Calculated properties

We ran r2SCAN+rVV10 on the reaction 1/2 H2(g) → H(surface) on Si(100) slab with H surface coverage of 6.8 atoms per square nanometre, built from the bare p(2×2) surface with buckled dimers (1.18 nm² surface cell) (remark: this method missed its lab check on metals) and found that its mean reaction energy (from zero up to this coverage) is -1.08 eV and its mean reaction energy (from 5.1 per nm² up to this coverage) is -1.11 eV.
We ran r2SCAN+rVV10 on the reaction O(g) → O(surface) on monolayer MoS2, after adsorbing 11.5 O per nm² (1.40 nm² cell) (remark: not checked against measurements; a rebuilt layer, which a real surface needn't reach) and found that its mean reaction energy (from zero up to this coverage) is -4.06 eV.
We ran RPBE//r2SCAN+rVV10 on the reaction HBr(g) → Br(surface) + 1/2 H2(g) on initially clean Pt(111) after adsorption of 3.7 Br atoms per nm² (0.80 nm² surface cell) (remark: r2SCAN+rVV10 missed its lab check; r2SCAN+rVV10's magnetism here may be an artefact) and found that its mean reaction energy (from zero up to this coverage) is -0.37 eV.
We ran r2SCAN+rVV10 on the reaction H2O(g) → O(surface) + H2(g) on initially clean Cu(110) after adsorption of 8.4 O atoms per nm² (0.72 nm² surface cell) (remark: this method missed its lab check; a rebuilt layer, which a real surface needn't reach) and found that its mean reaction energy (from zero up to this coverage) is 0.40 eV.
When the reaction HCl(g) → Cl(surface) + 1/2 H2(g) on InP(110) surface carrying 10.9 adsorbed chlorine atoms per nm², with no adsorbates beforehand (1.47 nm² surface cell) is calculated with RPBE//r2SCAN+rVV10 (remark: r2SCAN+rVV10 missed its lab check on metals; a rebuilt layer, which a real surface needn't reach), the mean reaction energy (from zero up to this coverage) is -0.38 eV.
When the reaction O(surface) + F2(g) → 2 F(surface) + 1/2 O2(g) on reconstructed, initially clean β-Ga2O3(010) slab with 2 F substituted for each of 5.1 O atoms per nm² (1.37 nm² surface cell) is calculated with rev-vdW-DF2//r2SCAN+rVV10 (remark: not checked against measurements; a rebuilt layer, which a real surface needn't reach), the mean reaction energy (from zero up to this coverage) is -4.83 eV.
We ran r2SCAN+rVV10 on the reaction O(surface) + 1/2 S2(g) → S(surface) + 1/2 O2(g) on initially clean monoclinic HfO2(-111) with 6.9 O atoms per nm² replaced by S (1.31 nm² surface cell) (remark: not checked against measurements; a rebuilt layer, which a real surface needn't reach) and found that its mean reaction energy (from zero up to this coverage) is 1.96 eV.
When the reaction HF(g) → F(surface) + 1/2 H2(g) on initially clean Al(111) after adsorption of 4.8 F atoms per nm² (0.83 nm² surface cell) is calculated with r2SCAN+rVV10 (remark: this method missed its lab check; a rebuilt layer, which a real surface needn't reach), the mean reaction energy (from zero up to this coverage) is -1.73 eV.
When the reaction Br(g) → Br(surface) on initially clean Ag(100) after adsorption of 9.0 Br atoms per nm² (1.33 nm² surface cell) is calculated with r2SCAN+rVV10 (remark: this method missed its lab check; a rebuilt layer, which a real surface needn't reach), the mean reaction energy (from zero up to this coverage) is -2.76 eV.
When the reaction HCl(g) → HCl(surface, split or whole) on AlN(10-10), with one NH2 on each top Al and one H on each top N, after adsorbing 4.3 HCl per nm² (0.93 nm² surface cell) is calculated with HSE06//r2SCAN+rVV10 (remark: not checked against measurements), the mean reaction energy (from zero up to this coverage) is -1.25 eV and the mean reaction energy (from 2.2 per nm² up to this coverage) is -1.08 eV.
We ran r2SCAN+rVV10 on the reaction H(g) → H(surface) on initially bare Ru(0001), after adsorbing 7.9 H per nm² (0.76 nm² cell) (remark: this method missed its lab check) and found that its mean reaction energy (from zero up to this coverage) is -3.02 eV.
When the reaction O(surface) + H2S(g) → S(surface) + H2O(g) on initially clean w-ZnO(10-10) with 6.0 nm⁻² O exchanged for S (1.34 nm² surface cell) is calculated with HSE06//r2SCAN+rVV10 (remark: not checked against measurements), the mean reaction energy (from zero up to this coverage) is -0.97 eV and the mean reaction energy (from 4.5 per nm² up to this coverage) is -0.68 eV.
When the reaction OH(surface) + 1/2 F2(g) → F(surface) + 1/2 O2(g) + 1/2 H2(g) on Si0.5Ge0.5(100), with OH on each dimer's Si and H on its Ge, on alternate sides of the row, after replacing 2.4 OH per nm² by F (1.23 nm² surface cell) is calculated with rev-vdW-DF2//r2SCAN+rVV10 (remark: r2SCAN+rVV10 missed its lab check on metals; one random arrangement of the alloy), the mean reaction energy (from zero up to this coverage) is -0.67 eV.
When the reaction N(surface) + 1/2 O2(g) → O(surface) + 1/2 N2(g) on initially bare cubic TaN(100), after replacing 2.6 N per nm² by O (0.77 nm² surface cell) is calculated with rev-vdW-DF2//r2SCAN+rVV10 (remark: not checked against measurements; a rebuilt layer, which a real surface needn't reach; r2SCAN+rVV10's magnetism here may be an artefact; the starting surface has a lower form), the mean reaction energy (from zero up to this coverage) is -2.56 eV.
We ran rev-vdW-DF2//r2SCAN+rVV10 on the reaction H(g) → H(surface) on initially bare W(110), after adsorbing 10.6 H per nm² (0.85 nm² cell) (remark: r2SCAN+rVV10 missed its lab check) and found that its mean reaction energy (from zero up to this coverage) is -3.15 eV.
When the reaction NH2(surface) + 1/2 Br2(g) → Br(surface) + 1/2 N2(g) + H2(g) on rearranged form of amorphous Si3N4 with NH2 and NH, after replacing 2.6 NH2 per nm² by Br (1.16 nm² cell) is calculated with HSE06//r2SCAN+rVV10 (remark: not checked against measurements; its edge-sharing tetrahedra may be unusually reactive; one patch of a glass that a learned potential made), the mean reaction energy (from zero up to this coverage) is 0.25 eV.
When the reaction HBr(g) → HBr(surface, split or whole) on initially bare monoclinic ZrO2 (-111) surface at a HBr coverage of 3.0 nm⁻² (1.33 nm² surface cell) is calculated with (RPA+rSE)@PBEsol//r2SCAN+rVV10 (remark: not checked against measurements; a rebuilt layer, which a real surface needn't reach; rSE may overbind here), the mean reaction energy (from zero up to this coverage) is -1.93 eV.
We ran r2SCAN+rVV10 on the reaction H2O(g) → O(surface) + H2(g) on initially bare Ge(100), with buckled dimers (p(2×2)), after adsorbing 18.8 O per nm² (1.28 nm² cell) (remark: this method missed its lab check on metals; a rebuilt layer, which a real surface needn't reach) and found that its mean reaction energy (from zero up to this coverage) is -0.26 eV.
When the reaction O(surface) + Br2(g) → 2 Br(surface) + 1/2 O2(g) on initially clean anatase TiO2(101) after substitution of 5.2 O atoms per nm², each by 2 Br (1.16 nm² surface cell) is calculated with RPBE//r2SCAN+rVV10 (remark: not checked against measurements; a rebuilt layer, which a real surface needn't reach), the mean reaction energy (from zero up to this coverage) is 1.31 eV.
When the reaction 1/2 Cl2(g) → Cl(surface) on initially bare TiN(100), after adsorbing 1.4 Cl per nm² (0.71 nm² cell) is calculated with rev-vdW-DF2//r2SCAN+rVV10 (remark: not checked against measurements), the mean reaction energy (from zero up to this coverage) is -2.51 eV.
We ran RPBE//r2SCAN+rVV10 on the reaction Cl(g) → Cl(surface) on initially clean Pd(110) after adsorption of 18.7 Cl atoms per nm² (0.86 nm² surface cell) (remark: r2SCAN+rVV10 missed its lab check; a rebuilt layer, which a real surface needn't reach; its electronic state is in doubt; r2SCAN+rVV10's magnetism here may be an artefact) and found that its mean reaction energy (from zero up to this coverage) is -2.06 eV.
When the reaction O(surface) + Br2(g) → 2 Br(surface) + 1/2 O2(g) on originally adsorbate-free amorphous InGaZnO4 following oxygen-to-bromine exchange (3.4 O removed per nm², 2 Br added per O removed) (1.16 nm² surface cell) is calculated with r2SCAN+rVV10 (remark: not checked against measurements; a rebuilt layer, which a real surface needn't reach; one patch of a glass that a learned potential made), the mean reaction energy (from zero up to this coverage) is -1.44 eV.
We ran r2SCAN+rVV10 on the reaction OH(surface) + 1/2 F2(g) → F(surface) + 1/2 O2(g) + 1/2 H2(g) on OH-covered am-SiO2 in a rearranged geometry, with 2.8 × 10¹⁴ OH/cm² replaced by F (1.45 nm² surface cell) (remark: not checked against measurements; one patch of a glass that a learned potential made) and found that its mean reaction energy (from zero up to this coverage) is -0.69 eV.
When the reaction OH(surface) + 1/2 Cl2(g) → Cl(surface) + 1/2 O2(g) + 1/2 H2(g) on hydroxylated rutile SnO2(110), with 4.7 terminal OH and 4.7 bridging OH per nm², after replacing 7.0 OH per nm² by Cl (1.29 nm² surface cell) is calculated with r2SCAN+rVV10 (remark: not checked against measurements; sensitive to the slab's thickness), the mean reaction energy (from zero up to this coverage) is 1.40 eV.